With r²SCAN, we obtain for BiNbTi2 [P4/mmm] a net magnetic moment μ of 0.0 μB per atom.

Calculations on a spinel cadmium aluminate(331) slab with r²SCAN (remark: may be polar) yield a specific surface energy of 1.6 J/m^2.

With r²SCAN, we obtain for BiCa2O6Sc [P21/c] an elongation of the equilibrium crystal habit of 1.05, an equilibrium crystal shape (ECS) flatness of 1.09, a fractional area of the dominant set of symmetry-equivalent faces on the Wulff polyhedron of 18 %, a mean surface energy of the equilibrium morphology of 1.27 J/m^2, an energy of formation for a particle 5 nanometres in size of -2.553 eV per atom and a Wulff crystal sphericity of 0.94.

With r²SCAN, we obtain for an AgC16Si15(001) slab [Cm] a specific surface energy of 2.2 J/m^2.

With r²SCAN, we obtain for LaCrO3 (lanthanum chromite) [Pnma] a theoretical energy gap of 2.5 eV. As measured, LaCrO3 (Pnma) has a band gap of 3.21 eV (powder).

Calculations on Ga4La2O9 [C2/m] (no spin) with r²SCAN yield a ΔEf of -2.6 eV per atom.

Calculations on a Mg12Pt7Sr2(0001) slab [P-6] with RPBE yield an adsorption energy of OH calculated with the RPBE functional of -1.61 eV.

Calculations on Cu2MgSiTe4 [I-42m] with DD-RSH-CAM with spin-orbit coupling yield a theoretical DD-RSH-CAM direct–fundamental gap difference Eg,dir − Eg of 0.11 eV.

With HSE, we obtain for Cd7P10 [Fdd2] a theoretical energy gap of 1.8 eV.

Calculations on Cl2FNNd2 [Ibam] with r²SCAN yield a D_calc of 5.63 g/cm3 and an energy above the convex hull of competing phases of -28 meV atom⁻¹.

Calculations on a C2V5(010) slab [C2/m] with r²SCAN yield a specific surface energy of 3.0 J/m^2.

Calculations on Cu15Si4-type Ge4Li15 with r²SCAN yield a bulk elastic modulus of 29 GPa.

With r2SCAN+rVV10, we obtain for Sr2Te5 [Cmcm] a net magnetic moment μ of 0.0 μB per atom.

Calculations on AuSb2 [Pa-3] with r²SCAN yield a net magnetic moment μ of 0.0 μB per atom.

With r²SCAN, we obtain for N_{i} in Co8Ni3 [C2/m] an interstitial nitrogen binding energy of -0.87 eV, a volume change on inserting one N atom of 7.1 Å3 and a change in total magnetization of the cell upon insertion of one N atom of -0.66 μB.

With HSE, we obtain for Nd2PSi [Cmcm] a D_calc of 5.76 g/cm3 and an energy above the convex hull of competing phases of 6 meV atom⁻¹.

With RPA, on RPBE's structures, we obtain for a La2PRh6(111) slab [Fm-3m] a CO adsorption energy E_ads calculated within the random-phase approximation (RPA) of -2.08 eV.

With r²SCAN, we obtain for BLiPt3 [P-62m] a bulk elastic modulus of 195 GPa.

Calculations on FeLu8O32Y7 [Cm] with r²SCAN (remark: the magnetic order is undecided) yield a net magnetic moment μ of 0.1 μB per atom.

Calculations on Ni15O48OsSr16 [Cm] with r2SCAN+U yield a largest atomic magnetic moment of 1.57 μB, a μ0M of 0.00 T and a lowest energy among non-FM spin configurations, referenced to FM of -41 meV per magnetic atom.

Calculations on Be2HgSe3 [Fdd2] with HSE yield a theoretical energy gap of 2.5 eV.

Calculations on the (11-22) surface plane of BaSi2 (barium disilicide) [P6/mmm] with r²SCAN yield a work function of 3.0 eV.

Calculations on CLa3Sn [Pm-3m] with r2SCAN+rVV10 yield a ΔEf of -0.6 eV per atom.

With r²SCAN, we obtain for ScAsO3 [R3m] an energy of the self-trapped hole level above the valence band maximum of 1.68 eV and a self-trapped hole (STH) binding energy of 0.657 eV.